Calculated properties

PBEsol predicts that NbVBr6 (space group Fm-3m) has a V/N of 33 Å³ per atom.